Simulation summary

| Compound | System | Functional | Remark | Cation sublattice layer spacing L1–L2 (L1 at the surface, both faces averaged) [Å] | Cation sublattice layer spacing L2–L3 (L1 at the surface, both faces averaged) [Å] | Cation sublattice layer spacing L3–L4 (L1 at the surface, both faces averaged) [Å] |
|---|---|---|---|---|---|---|
| free-standing (110) slab of tetragonal (P42/nmc) HfO2 with 6 cation layers | reference cell for hkl: 3.6 × 3.6 × 5.2 Å, adsorbate loading per face: 1 NH3 per 26 Å² | r²SCAN+rVV10 | not checked against measurements; the film left that phase as it relaxed, and what it became depends on the search | 2.625 | 2.631 | 2.632 |